Calculated properties

* NiCuAl₂ (space group Imm2, orthorhombic), +2% biaxial strain in the (001) plane: DFT (PBEsol) cell volume per atom 13.0 A^3/atom
* C₆H₄Br₂O₂S (space group Pc, monoclinic), +1% biaxial strain in the (001) plane: r²SCAN+D3(BJ)-ATM cell volume per atom 13.9 A^3/atom
* Ru₂FeNiAl₄ (space group P4mm, tetragonal): PET-OMat-S (machine-learned potential) cell volume per atom 12.8 A^3/atom
* B2 rhodium aluminide, -0.75% biaxial strain in the (001) plane: MACE-MPA-0 (machine-learned potential) cell volume per atom 13.4 A^3/atom